Computed values

ordered Si₀.₅Ge₀.₅ (P6₃/mmc, No. 194) was studied in r²SCAN, where its volume equals 17.8 Å³/atom.
Within r²SCAN+rVV10, NbMo3Se4Te4 (P3m1) (remark: doubtful) is found to have a density of states within about 0.4 eV of the Fermi level of 0.276 states/eV per atom.
Within DFT-LDA, ordered Al₀.₅Ga₀.₅ (P4/mmm, No. 123) (at 6 GPa) (remark: without LO-TO splitting) is found to have a highest zone-center phonon of 272 cm-1.
ZnSiO₃ (zinc metasilicate) (Imm2, No. 44) (started as Cm) was studied in rigid-ion Morse (force field), where its energy relative to the Imm2 structure equals 0.00 meV/atom.
ordered MoS₁.₇₅Se₀.₂₅ (Pm, No. 6) was studied in GFN1-xTB (tight binding) (remark: doubtful: it relaxed to a cell whose proportions differ from the given one's by over 8%), where its volume equals 18.2 Å³/atom.
Within GGA-PBEsol, alpha-NiS (P63/mmc) (+2.4% biaxial strain in the (11-20) plane) is found to have a lattice constant a of 3.442 Å, a lattice constant c of 5.200 Å, a density of 5.814 g/cm³, a mean distance to the nearest neighbour of 2.329 Å, a shortest distance from S to its first shell of neighbours of 2.329 Å and a longest distance from S to its first shell of neighbours of 2.397 Å. When unstrained NiS (NiAs type, P63/mmc) is measured, the density is 5.5 g/cm³. When unstrained NiS (hexagonal, P63/mmc) is measured, a = 9.616 Å.
Within HSE06+D3(BJ), ilmenite magnesium metatitanate is found to have a calculated band gap of 5.34 eV. Measurements on it find a band gap of 3.7 eV (geikielite).
hafnium titanium silicide (Hf₄Ti₄Si₅) (Cmmm, No. 65) was studied in MACE-MPA-0 (machine-learned potential) (remark: doubtful: it relaxed to a cell whose proportions differ from the given one's by over 8%), where its volume equals 18.3 Å³/atom.